DFT results

With r2SCAN, we obtain for Ca2Mn2N3 (C2/m) a nearest neighbours (Mn–N) of 1.90 Å and a nearest neighbours (Ca–N) of 2.40 Å. Calculations on NiPdO3 (C2/c) with r2SCAN+U yield a mean Bader charge (Ni) of 1.36 e, a mean Bader charge (Pd) of 1.49 e and a mean Bader charge (O) of -0.95 e. With r2SCAN+rVV10, we obtain for Al2AsSe4 (P4/nnc) a field gradient Vzz (As) of -18.4 ×10²¹ V/m², a field gradient's asymmetry (As) of 0.00, a quadrupole coupling size (As) of 139 MHz, a highest NQR line (As) of 69.3 MHz, a field gradient Vzz (Se) of -9.29 ×10²¹ V/m² and a field gradient's asymmetry (Se) of 0.96. Calculations on RbNaTcF6 (P-31c) with r2SCAN shifted to the HSE06 gap yield a refractive index at long wavelengths of 1.43, an electronic permittivity of 2.06, a refractive index at 589 nm of 1.44, a birefringence at long wavelengths of 0.008, a birefringence at 589 nm of 0.008 and a Abbe number of 60. With r2SCAN, we obtain for Sr3CaAu6Sn4 (R-3m) a mean Bader charge (Sr) of 1.42 e, a mean Bader charge (Ca) of 1.39 e, a mean Bader charge (Au) of -0.98 e and a mean Bader charge (Sn) of 0.06 e. With r2SCAN, we obtain for SrRhCuZn (R3m) a volume of 21 Å³/atom. With r2SCAN+rVV10, we obtain for Tl3Nd2HoS6 (C2/m) a hole mass (normal to the ab plane) of 0.22 m_e, a hole mass (along a) of 0.53 m_e and a hole mass (along b) of 0.53 m_e. Calculations on TiMn2Pt3 (Cmmm) with r2SCAN yield a magnetisation of 0.17 T and a spin polarisation at Fermi level of 44 %.